When β-Si3N4 (P63/m) is calculated with PBEsol, the cell length a is 7.625 angstrom, the c is 2.910 angstrom, the calculated density is 3.179 g/cc and the average nearest-neighbour interatomic distance is 1.736 angstrom. In experiments on it, a = 7.608, c = 2.911 Å (hexagonal, 298 K, hexagonal form with the shorter c axis) and the density is 3.25 g/cm³ (ceramic, 298 K, hot-pressed commercial grade, NC 132).

When tetragonal BaFe2As2 (I4/mmm) (-1.5% biaxial strain in the (001) plane) is calculated with PBE (remark: doubtful), the cell length a is 3.904 angstrom, the c is 12.84 angstrom, the calculated density is 6.770 g/cc, the average nearest-neighbour interatomic distance is 2.529 angstrom, the shortest Fe–neighbor distance in the first coordination shell is 2.314 angstrom and the d$_{max}$ from Fe to its first coordination shell is 2.314 angstrom. In experiments on unstrained BaFe2As2 (ThCr2Si2 type, I4/mmm), a = 3.962, c = 13.017 Å (298 K).